[r2SCAN meta-GGA] BaRh2AsP (space group I4mm): formation energy = -1.02 eV/atom
[r2SCAN meta-GGA] Sc4P (space group Pbcm): formation energy = -0.64 eV/atom
[r2SCAN meta-GGA] Hf4Os6IrGe6 (space group Im-3m): formation energy = -0.52 eV/atom
[r²SCAN+rVV10] Al2CrS4 (space group I4/m): formation energy = -1.10 eV/atom
[r²SCAN+rVV10] Ba3In2O4S2 (space group Amm2): formation energy = -2.18 eV/atom
[r²SCAN+rVV10] YbSBr (space group Pmmn): formation energy = -1.98 eV/atom
[r²SCAN+rVV10] InIr2NbS6 (space group R3): formation energy = -0.58 eV/atom
[r²SCAN+rVV10] ZnCN2 (zinc cyanamide) (space group R-3m): formation energy = -0.14 eV/atom
[r2SCAN meta-GGA] LiMg2Tl (space group Fm-3m): formation energy = -0.15 eV/atom
[r2SCAN meta-GGA] RbSiF5 (space group R32): formation energy = -3.36 eV/atom
[DFT (PBE)] TlBO3 (space group R-3c): formation energy = -1.52 eV/atom
[DFT (PBE)] V2BS (space group P63/mmc): formation energy = -0.75 eV/atom